Simulation summary

We ran hybrid DFT (HSE06) on BaPtAl3 (#107) and found that its bulk modulus K is 72 GPa.
We ran hybrid DFT (HSE06) on In3P2As (#21) and found that its ω_max(Γ) of the simulation cell is 327.9 1/cm.
We ran DFT (PBEsol) on CuHg2InTe4 (#8) (+1.2% isotropic strain within the (010) plane) and found that its cell volume per atom is 32.3 Å³ per atom.
When In2GaTe3 (#164) (ε_biax = +2% in the (0001) plane, all other strains zero) is calculated with DFT-LDA, the calculated band-gap energy is 0.00 eV.
When Ti4CdAg (#123) is calculated with DFT (r2SCAN), the calculated band-gap energy is 0.00 eV.
We ran hybrid DFT (HSE06) on BaAl2C2 (#164) (remark: doubtful: it includes the strain energy of another functional's geometry) and found that its formation energy from the elements is -0.04 eV per atom.
When Al2PAs (R-3m) (+0.8% biaxial strain in the (0001) plane) is calculated with revTPSS, the DOS near EF (about ±0.2 eV) is 0.315 states/eV per atom, the E_strained − E_unstrained is 0.991 meV/atom and the half-trace of the in-plane stress tensor (compression negative) is 1.128 GPa.
We ran DFT (r2SCAN) on CuAu2AsS4 (#121) (keeping the CuAu2AsSe4 lattice) and found that its DOS near EF (about ±0.2 eV) is 0.283 states/eV per atom.
We ran PBEsol+DMFT on TiMnPt2 (I4/mmm) and found that its maximum PM-phase persistent d-shell moment is 3.576 μ_B and its largest instantaneous d-shell magnetic moment is 3.727 μ_B.
We ran SevenNet-l3i5 (machine-learned potential) on Hg5Se2Te3 (R3m) (+1.5% uniaxial strain along [1-100]) (remark: without LO-TO splitting) and found that its ω_max(Γ) is 156 1/cm.
When WRu3Al2 (#123) is calculated with HSE12s, the calculated band-gap energy is 0.00 eV.
When ordered BaS0.5Te0.5 (#160) is calculated with DFT-LDA, the calculated band-gap energy is 1.44 eV.